Simulation summary

According to TPSS, PbTi2SnO6 (space group P4/mmm) (at 4.5 GPa) has a theoretical band gap of 1.20 eV.